At the hybrid DFT (HSE06) level, Zr<sub>4</sub>CN<sub>3</sub> (space group R-3m) (at 9 GPa) (remark: without LO-TO splitting) shows a top zone-centre optical mode of 636 cm⁻¹.
According to MACE-MPA-0 (machine-learned potential), RuCrVTa (space group P4mm) (remark: without LO-TO splitting) has a top zone-centre optical mode of 283 cm⁻¹.
According to DFT (r2SCAN), SnMgS<sub>2</sub> (space group R-3m) (at 2 GPa) (remark: without LO-TO splitting) has a top zone-centre optical mode of 346 cm⁻¹.
At the hybrid DFT (HSE06) level, AlNiRuTi (space group F-43m) (remark: without LO-TO splitting) shows a top zone-centre optical mode of 327 cm⁻¹.
At the PET-OMAD-S (machine-learned potential) level, Sn (space group Cmcm) (remark: without LO-TO splitting) shows a top zone-centre optical mode of 193 cm⁻¹. As measured, Sn (β-Sn, I41/amd) has a highest zone-centre phonon of 126.6 cm⁻¹ (Γ5 mode, zero-pressure value of fit to pressure data, Raman spectroscopy).
At the rVV10 level, ZnSnSe<sub>2</sub> (space group R3m) (at 2 GPa) (remark: without LO-TO splitting) shows a top zone-centre optical mode of 232 cm⁻¹.
According to PET-MAD-S 1.6 (machine-learned potential), Na<sub>3</sub>H<sub>2</sub>F (space group Immm) (remark: without LO-TO splitting) has a top zone-centre optical mode of 833 cm⁻¹.
At the DFT (r2SCAN) level, SnCdCu<sub>2</sub>SSe<sub>3</sub> (space group Cm) (+3% uniaxial strain along [010], other dimensions held) (remark: without LO-TO splitting) shows a top zone-centre optical mode of 301 cm⁻¹.
At the CHGNet 0.3.0 (machine-learned potential) level, γ′-tetranickel nitride (-1.2% biaxial strain in the (001) plane) (remark: without LO-TO splitting) shows a top zone-centre optical mode of 397 cm⁻¹.
At the DFT (r2SCAN) level, Rb3K3TeS2Se3 (space group R3) (-0.75% uniaxial strain along [1-100]) (remark: without LO-TO splitting) shows a top zone-centre optical mode of 360 cm⁻¹.
According to DFT (r2SCAN), ordered ZnS<sub>0.25</sub>Se<sub>0.75</sub> (space group I-42m) (remark: without LO-TO splitting) has a top zone-centre optical mode of 295 cm⁻¹.
According to DFT (PBEsol), PdPt<sub>3</sub> (space group I4/mmm) (remark: without LO-TO splitting) has a top zone-centre optical mode of 209 cm⁻¹.